DFT results

monoclinic In3Ga2Te5 (C2/m), Fe substituting for Ga, 1 in 6 by DFT-PBEsol -> electronic density of states near the Fermi level (within about 0.4 eV) 0.444 states/eV per atom, near-EF spin polarization -14.90 %, net magnetic moment of the simulation cell (spin only) 2.282 μB, maximum spin magnetic moment on a single atom 2.404 μB
Ti3N (R-3c), (10-10) surface, 7.3 Å film by DFT (LDA) -> electron work function 3.15 eV
orthorhombic In7NP3As3 (Imm2), Si substituting for In (site 7 of 7), 1 in 14 by MACE-MPA-0 (machine-learned potential) -> energy of substitution 0.38 eV
cubic VRu2Zn (110) surface (Fm-3m), 6.3 Å film by r²SCAN+SOC -> electronic density of states near the Fermi level (within about 0.2 eV) 0.675 states/eV per atom
trigonal GaAl3B2As6 (P3m1), Te substituting for As (site 6 of 6), 1 in 18 by PET-OMAD-S+D3(BJ) (machine-learned potential) -> energy of substitution 0.85 eV
orthorhombic In5GaP2Sb4 (Pmm2), Mg substituting for In (site 4 of 5), 1 in 10 by DFT (LDA) (remark: doubtful) -> net magnetic moment of the simulation cell (spin only) 0.000 μB, maximum spin magnetic moment on a single atom 0.000 μB
tetragonal La2Zr2O5Te2 (101) surface (I4/mmm), 12.2 Å film by DFT-HSE06 -> theoretical bandgap 1.58 eV
Ir2ZnAl (P4/mmm), Mn substituting for Ir, 1 in 16 by DFT-PBEsol -> electronic density of states near the Fermi level (within about 0.4 eV) 0.263 states/eV per atom, near-EF spin polarization -7.81 %, net magnetic moment of the simulation cell (spin only) 3.54 μB, maximum spin magnetic moment on a single atom 3.229 μB
tetragonal RbKMn2F6 (I-42m) by DFT-PBEsol (remark: not the ground state) -> atomic volume 14.8 Å3/atom
TaPt8 (I4/mmm) by DFT-PBEsol -> cell length a 8.351 Å, unit-cell parameter c 3.912 Å, density 21.20 g/cm3, mean nearest-neighbour distance 2.736 Å, Pt–neighbour distance averaged over the 12 closest atoms 2.782 Å
Gd3AlO6 (Cmc21), neutral Al vacancy, 40-atom cell, from the pure elements by DFT-r2SCAN (remark: doubtful: it includes the strain energy of another functional's geometry) -> formation energy E_f 12.03 eV
orthorhombic NiZn6 (Cmcm) by DFT (LDA) -> electronic density of states near the Fermi level (within about 0.4 eV) 0.271 states/eV per atom
Ag5Al7 (P2/m), neutral Ag-on-Al antisite (next to 2 Ag and 10 Al), 24-atom cell, Al-rich by DFT (LDA) (remark: doubtful: it includes the strain energy of another functional's geometry) -> formation energy E_f 0.02 eV
hexagonal Ti4SnC2P (P-6m2), Sc substituting for Ti (site 2 of 2), 1 in 16 by PET-OMAD-S (machine-learned potential) -> energy of substitution 0.30 eV
tetragonal MgSc2Au (P4/mmm), neutral Sc-site vacancy, 32-atom cell, from the pure elements by TM (remark: doubtful: it includes the strain energy of another functional's geometry) -> formation energy E_f 1.84 eV
orthorhombic In5Al2PAs6 (Imm2), Hf substituting for In (site 2 of 5), 1 in 10 by DFT-r2SCAN -> energy of substitution 0.40 eV
Pt (P63/mmc), (10-10) surface, 9.5 Å film by DFT-PBEsol -> theoretical bandgap 0.00 eV [experimental value: bulk Pt (Fm-3m): band gap = 0 eV (a metal, no gap)]
VRuCoGa (P4mm) by DFT-r2SCAN -> electronic density of states near the Fermi level (within about 0.4 eV) 0.551 states/eV per atom, near-EF spin polarization 72.95 %, maximum spin magnetic moment on a single atom 1.153 μB
monoclinic ZrTeSe4 (P2/m) by DFT (LDA) -> strong-absorption onset (α = 10 μm⁻¹) 1.192 eV, R at 589 nm 46.83 %, index of refraction n for 589 nm light 3.704, 589 nm extinction coefficient 2.395, index of refraction n for 193 nm light 1.286, 193 nm extinction coefficient 1.674
ZrZn3 (P63/mmc), neutral Zn vacancy, 24-atom cell by DFT-HSE06 -> electronic density of states near the Fermi level (within about 0.4 eV) 0.353 states/eV per atom
tetragonal CaNi2In2 (I4/mmm) by DFT-PBEsol -> formation energy from the elements -0.21 eV atom⁻¹
CaCO3 (P-1), (001) surface, 6.2 Å film by r²SCAN+rVV10 (remark: doubtful) -> electron affinity (EA) 1.03 eV
cubic SrPtGe (001) surface (P213), 6.6 Å film by DFT-r2SCAN -> electronic density of states near the Fermi level (within about 0.2 eV) 0.446 states/eV per atom
monoclinic Nb2Ti3C5 (100) surface (C2/m), 17.8 Å film by r²SCAN+SOC -> surface formation energy 3.85 J/m²